Simulation summary

Ti6NO2 in P-31m, neutral O vacancy (VO), pure-element reservoirs, 27-atom supercell; DFT (PBEsol); E_form 5.67 eV
RuIr (110) surface in I41/amd, t_film = 8.1 Å; DFT-LDA; WF 4.57 eV
PtNi2Ag3O6 in C2/m; r2SCAN meta-GGA; cell length a 5.228 Å; unit cell dimension b 9.040 Å; c lattice constant 6.418 Å; ρ 8.324 g/cm³; avg. NN distance r_NN 2.025 Å; angle β between the conventional lattice vectors a and c 105.7 degrees
Ag2ZnCl4 in I-4, Se substituting for Cl, 12.5% Se; r2SCAN meta-GGA; total spin moment m_s of the cell 1 μB
Ti5Nb5Si6 in Cm, neutral Nb vacancy (VNb) (next to 6 Nb, 5 Si and 4 Ti), pure-element reservoirs, 48-atom supercell; DFT-LDA (remark: doubtful: it includes the strain energy of another functional's geometry); E_form 3.26 eV
Ca3MgAg2 (101) surface in P4/mmm, t_film = 10.4 Å; GAM; WF 3.19 eV
CoAgCu4 in P4mm, (110) surface, 5.5 Å film; HSE06 hybrid DFT; calculated energy gap 0.00 eV
ordered Ge2.75Si0.25C in Pm, neutral Ge vacancy (VGe) (site 5 of 11), 48-site supercell; r2SCAN meta-GGA; average displacement of first-nearest-neighbor atoms away from the defect site -0.575 Å; maximum atomic displacement in the host lattice 1.900 Å